harmonic transition-state theory on RPBE//rev-vdW-DF2 run on the reaction CCCHO* → CCCO* + H* on Rh(100) finished: log10 k_fwd (s⁻¹) at 200 °C = 8.3, log10 k_fwd (s⁻¹) at 300 °C = 9.4, log10 k_fwd (s⁻¹) at 400 °C = 10.2, log10 of the site-normalized backward rate constant in s⁻¹ at unit coverages, 300 °C = 5.9
harmonic transition-state theory on r2SCAN+rVV10//rev-vdW-DF2 run on the reaction N2H4* → NH2NH* + H* on Mo(321) precovered with 3.0 (CH3)3CN per nm², 1.67 nm² cell (remark: the same calculation in rev-vdW-DF2 missed its lab check on clean surfaces' barriers; the layer has a lower arrangement that the search missed; the search may have missed a lower arrangement of the layer) finished: log10 k_fwd (s⁻¹) at 200 °C = 9.0, log10 k_fwd (s⁻¹) at 300 °C = 9.8, log10 k_fwd (s⁻¹) at 400 °C = 10.4
harmonic transition-state theory on r2SCAN+rVV10//rev-vdW-DF2 run on reaction AlH3(N(CH3)3)* → AlH2(N(CH3)3)* + H* on Al-terminated Al3Ta(110) precovered with 7.2 CH3 per nm², 1.4 nm² surface supercell (remark: the same calculation in rev-vdW-DF2 missed its lab check on clean surfaces' barriers; an adsorbed state may be short-lived; the layer has a lower arrangement that the search missed; only an estimate, as no saddle converged; may be too fast, as any rise to the separated fragments isn't counted) finished: log10 k_fwd (s⁻¹) at 200 °C = 12.0, log10 k_fwd (s⁻¹) at 300 °C = 12.1, log10 k_fwd (s⁻¹) at 400 °C = 12.2
harmonic transition-state theory on rev-vdW-DF2 run on the reaction CH3CH2OH* → CH2CH2OH* + H* on Ir(111) precovered with 2.9 CH2CHCH2 per nm², 1.03 nm² cell (remark: this method missed its lab check on clean surfaces' barriers) finished: log10 k_fwd (s⁻¹) at 200 °C = 3.3, log10 k_fwd (s⁻¹) at 300 °C = 4.6, log10 k_fwd (s⁻¹) at 400 °C = 5.6, log10 of the site-normalized backward rate constant in s⁻¹ at unit coverages, 300 °C = 5.2
harmonic transition-state theory on r2SCAN+rVV10//rev-vdW-DF2 run on reaction AlH(dmap)* → AlH* + dmap* on Al/Cu-terminated θ-CuAl2(101), dmap: 1-dimethylamino-2-propoxide (remark: the same calculation in rev-vdW-DF2 missed its lab check on barriers; the surface itself rearranges; DFT didn't follow the whole path) finished: log10 k_fwd (s⁻¹) at 200 °C = -1.6, log10 k_fwd (s⁻¹) at 300 °C = 0.8, log10 k_fwd (s⁻¹) at 400 °C = 2.5, log10 of the site-normalized backward rate constant in s⁻¹ at unit coverages, 300 °C = 6.3
harmonic transition-state theory on r2SCAN+rVV10//rev-vdW-DF2 run on reaction Ru(C6H6)(chd)* → Ru(cyclo[CH2CHCHCHCHCH])(C6H6)* + H* on Al-terminated RuAl(100) precovered with 14.9 Al per nm², 1.61 nm² cell, chd: 1,3-cyclohexadiene (remark: the same calculation in rev-vdW-DF2 missed its lab check on clean surfaces' barriers; the barrier may be too high, as the path starts above the reactants' lowest state; the layer is metastable; the barrier may be too low, as DFT didn't follow the whole path; may be too fast, as any rise to the separated fragments isn't counted) finished: log10 k_fwd (s⁻¹) at 200 °C = 5.8, log10 k_fwd (s⁻¹) at 300 °C = 6.8, log10 k_fwd (s⁻¹) at 400 °C = 7.5, log10 of the reaction probability per gas-surface collision at 300 °C = -3.6
harmonic transition-state theory on r2SCAN+rVV10//rev-vdW-DF2 run on (CH₃)₂NNH₂* → N(CH₃)₂* + NH₂* on CH₂CHCHCH₂-precovered Ru(0001) (2.0 CH₂CHCHCH₂/nm²), 1.02 nm² surface supercell (remark: the same calculation in rev-vdW-DF2 missed its lab check on clean surfaces' barriers; may be too fast, as any rise to the separated fragments isn't counted) finished: log10 k_fwd (s⁻¹) at 200 °C = 9.9, log10 k_fwd (s⁻¹) at 300 °C = 10.5, log10 k_fwd (s⁻¹) at 400 °C = 10.9
harmonic transition-state theory on rev-vdW-DF2 run on reaction Pt(MeCp)(CH3)2* → Pt(CH3)2* + (MeCp)* on Si-terminated PtSi(011) (axes b < a < c) (remark: this method missed its lab check on barriers) finished: log10 k_fwd (s⁻¹) at 200 °C = 10.0, log10 k_fwd (s⁻¹) at 300 °C = 10.5, log10 k_fwd (s⁻¹) at 400 °C = 10.9
harmonic transition-state theory on optB88-vdW//rev-vdW-DF2 run on reaction Cu(P(CH3)3)(Cp)* → Cu(P(CH3)3)* + (Cp)* on Cu(111) (remark: the same calculation in rev-vdW-DF2 missed its lab check on barriers; no saddle, as the path falls straight to the products) finished: log10 k_fwd (s⁻¹) at 200 °C = 11.0, log10 k_fwd (s⁻¹) at 300 °C = 11.2, log10 k_fwd (s⁻¹) at 400 °C = 11.3, log10 of the site-normalized backward rate constant in s⁻¹ at unit coverages, 300 °C = 9.6, log10 of the reaction probability per gas-surface collision at 300 °C = 0.0
harmonic transition-state theory on r2SCAN+rVV10//rev-vdW-DF2 run on the reaction Hf(MeCp)2(CH3)* → Hf(MeCp)2* + CH3* on Hf/N-terminated HfN(100) (remark: the same calculation in rev-vdW-DF2 missed its lab check on barriers) finished: log10 k_fwd (s⁻¹) at 200 °C = 7.9, log10 k_fwd (s⁻¹) at 300 °C = 8.9, log10 k_fwd (s⁻¹) at 400 °C = 9.5, log10 of the site-normalized backward rate constant in s⁻¹ at unit coverages, 300 °C = 5.4
harmonic transition-state theory on r2SCAN+rVV10//rev-vdW-DF2 run on CH₃CH₂CH* → CH₃CH₂C* + H* step on Al-terminated D0₂₃-ZrAl₃(110) (remark: the same calculation in rev-vdW-DF2 missed its lab check on barriers) finished: log10 k_fwd (s⁻¹) at 200 °C = 1.6, log10 k_fwd (s⁻¹) at 300 °C = 3.7, log10 k_fwd (s⁻¹) at 400 °C = 5.1, log10 of the site-normalized backward rate constant in s⁻¹ at unit coverages, 300 °C = 6.5
harmonic transition-state theory on optB88-vdW//rev-vdW-DF2 run on the reaction Ni(CH2CHCH2)(Cp)* → Ni(cyclo[CCHCHCHCH])(CH2CHCH2)* + H* on Ni/Si-terminated NiSi(111) precovered with 2.6 Si per nm², 1.16 nm² cell (remark: the same calculation in rev-vdW-DF2 missed its lab check on clean surfaces' barriers; may be too fast, as any rise to the separated fragments isn't counted) finished: log10 k_fwd (s⁻¹) at 200 °C = -1.3, log10 k_fwd (s⁻¹) at 300 °C = 1.2, log10 k_fwd (s⁻¹) at 400 °C = 3.0, log10 of the reaction probability per gas-surface collision at 300 °C = -0.4
harmonic transition-state theory on optB88-vdW//rev-vdW-DF2 run on splitting of adsorbed SiFI₃ into adsorbed SiI₃ and one fluorine adatom on the silicon-terminated (101̄1) plane of hexagonal MoSi₂ (remark: the same calculation in rev-vdW-DF2 missed its lab check on barriers) finished: log10 k_fwd (s⁻¹) at 200 °C = 1.8, log10 k_fwd (s⁻¹) at 300 °C = 3.7, log10 k_fwd (s⁻¹) at 400 °C = 5.0, log10 of the reaction probability per gas-surface collision at 300 °C = -6.9
harmonic transition-state theory on rev-vdW-DF2 run on CoH(PF₃)₄* → Co(PF₃)₄* + H* on P-precovered Co/Si-terminated CoSi(100) (5.1 P/nm²), 1.56 nm² surface supercell (remark: this method missed its lab check on clean surfaces' barriers) finished: log10 k_fwd (s⁻¹) at 200 °C = 3.5, log10 k_fwd (s⁻¹) at 300 °C = 5.1, log10 k_fwd (s⁻¹) at 400 °C = 6.2, log10 of the reaction probability per gas-surface collision at 300 °C = -8.1
harmonic transition-state theory on optB88-vdW//rev-vdW-DF2 run on Ir(CH₂CHCH₂)(ads) → Ir(CH₂CHCH)(ads) + H(ads) on Si-terminated IrSi(011), axes b < a < c, at an Cl precoverage of 2.5 nm⁻², 1.57 nm² surface supercell (remark: the same calculation in rev-vdW-DF2 missed its lab check on clean surfaces' barriers; the barrier may be too low, as DFT didn't follow the whole path) finished: log10 k_fwd (s⁻¹) at 200 °C = -5.3, log10 k_fwd (s⁻¹) at 300 °C = -1.9, log10 k_fwd (s⁻¹) at 400 °C = 0.4, log10 of the site-normalized backward rate constant in s⁻¹ at unit coverages, 300 °C = 4.3
harmonic transition-state theory on rev-vdW-DF2 run on the reaction Co(tmeda)(CH3)Cl* → Co(tmeda)Cl* + CH3* on Co(0001), tmeda: tetramethylethylenediamine (remark: this method missed its lab check on barriers; only an estimate, as no saddle converged) finished: log10 k_fwd (s⁻¹) at 200 °C = 7.3, log10 k_fwd (s⁻¹) at 300 °C = 8.2, log10 k_fwd (s⁻¹) at 400 °C = 8.8
harmonic transition-state theory on optB88-vdW//rev-vdW-DF2 run on reaction Al(Me-amd)Cl* → Al(Me-amd)* + Cl* on Al-terminated Ni2Al3(10-11), Me-amd: N,N'-dimethylacetamidinate (remark: the same calculation in rev-vdW-DF2 missed its lab check on barriers) finished: log10 k_fwd (s⁻¹) at 200 °C = 4.1, log10 k_fwd (s⁻¹) at 300 °C = 5.6, log10 k_fwd (s⁻¹) at 400 °C = 6.7, log10 of the site-normalized backward rate constant in s⁻¹ at unit coverages, 300 °C = 7.9
harmonic transition-state theory on rev-vdW-DF2 run on C–SiI bond scission in cyclo[CH(SiI)CHCHCHCH]* giving (Cp)* + SiI* on Si/Ti-terminated C54-TiSi₂(131) (lattice axes a < b < c) (remark: this method missed its lab check on barriers) finished: log10 k_fwd (s⁻¹) at 200 °C = 5.3, log10 k_fwd (s⁻¹) at 300 °C = 6.8, log10 k_fwd (s⁻¹) at 400 °C = 7.8, log10 of the site-normalized backward rate constant in s⁻¹ at unit coverages, 300 °C = -5.3